Simulation summary

formula & symmetry & system & theory & V/N [Å3/atom] \\
\hline
GaAl$_2$P$_2$As & I4mm & under biaxial strain of +0.5% in the (110) plane & GFN1-xTB (tight binding) & 17.6 \\